First-principles data

According to DFT-r2SCAN, Al2GeS (space group No. 33) has a net magnetic moment μ of 0.00 μB per atom.